Calculated properties

Formula & Symmetry & System & Functional & Remark & Result \\
\hline
Ge$_{2}$Sn(110) surface & Imma, No. 74 & 8.0 Å film, hydrogen-capped & DFT-HSE06 & - & calculated minimum direct band gap 2.134 eV \\
Pd$_{3}$S$_{4}$Y & Pm-3n, No. 223 & P substituting for S, 1 in 16 & r2SCAN+D3(BJ) & - & energy of substitution 0.89 eV \\
MgZn4O5 & Immm & - & DFT-HSE06 & - & lattice parameter a 3.015 angstrom; lattice parameter b 4.258 angstrom; unit-cell parameter c 15.06 angstrom; mass density 6.282 g/cc; average nearest-neighbor distance 2.123 angstrom; closest atom–atom distance 2.107 angstrom \\
BiIn$_{3}$Te$_{4}$ & Pmmn, No. 59 & Mg substituting for In (site 2 of 2), 1 in 12 & DFT-HSE06 & - & DOS within ~0.4 eV of E$_{F}$ 0.369 states/eV per atom \\
CaGa$_{3}$Zn(100) surface & I4mm, No. 107 & 6.2 Å film & DFT-HSE06 & doubtful: it includes the strain energy of another functional's geometry & E$_{surf}$ 0.87 J/m2 \\
CdHg$_{2}$S$_{4}$Zn & I-42m, No. 121 & - & DFT-PBEsol & - & bulk elastic modulus 65 GPa \\
Fe4NiAl5 & P4/mmm & (110) surface, 6.1 Å film & BEEF-vdW & - & DOS within ~0.2 eV of E$_{F}$ 1.073 states/eV per atom; largest local magnetic moment (spin contribution) 1.872 μ_B \\
Al$_{3}$Ga$_{4}$InP$_{6}$Sb$_{2}$ & Pm, No. 6 & - & DFT-PBEsol & - & E$_{mix}$ (ref. In$_{2}$Ga$_{2}$P$_{3}$Sb and Al$_{2}$Ga$_{2}$P$_{3}$Sb, both R3m) 1.321 meV per atom \\